{"compound": "(C4H8N10)Cl2·2H2O", "space_group": "P-1", "method": "r²SCAN+rVV10", "11 component of the elastic stiffness tensor in Voigt notation [GPa]": 31.4, "12 component of the elastic stiffness tensor in Voigt notation [GPa]": 19.0, "13 component of the elastic stiffness tensor in Voigt notation [GPa]": 8.4, "22 component of the elastic stiffness tensor in Voigt notation [GPa]": 23.3, "23 component of the elastic stiffness tensor in Voigt notation [GPa]": 6.5, "33 component of the elastic stiffness tensor in Voigt notation [GPa]": 66.0}
{"compound": "Ti5WSn2", "space_group": "#139", "method": "r²SCAN", "calculated band gap [eV]": 0.0}
{"compound": "BaLa2Te4", "space_group": "#63", "method": "r²SCAN+rVV10", "absolute value of eQV_zz/h at the lanthanum nucleus [MHz]": 26.4, "highest nuclear quadrupole resonance frequency of lanthanum [MHz]": 5.59}
{"compound": "InSn3Te4", "space_group": "#123", "method": "r²SCAN+rVV10", "G-modulus [GPa]": 24.6, "tensile modulus [GPa]": 62.8, "Poisson ratio (ν)": 0.27, "mass density [g/cm3]": 6.52, "bulk modulus B [GPa]": 46.5, "A^U": 2.8}
{"compound": "Zr3Rh2", "space_group": "#123", "method": "r²SCAN", "G-modulus [GPa]": 44.4, "tensile modulus [GPa]": 121, "Poisson ratio (ν)": 0.36, "mass density [g/cm3]": 8.52, "bulk modulus B [GPa]": 146, "A^U": 0.03}
{"compound": "RuOBrCl", "space_group": "Imm2", "method": "HSE", "magnitude of the largest Ru magnetic moment within atomic spheres [μB]": 0.79}
{"compound": "ZnP2O6", "space_group": "Cc", "method": "HSE", "calculated lowest direct bandgap [eV]": 6.95, "calculated E_g^SOC [eV]": 6.95}
{"compound": "BaYAgTe3", "space_group": "#63", "method": "r²SCAN+rVV10", "V_zz(Y) [×10²¹ V/m²]": 1.75, "asymmetry parameter of the electric field gradient at Y": 0.71}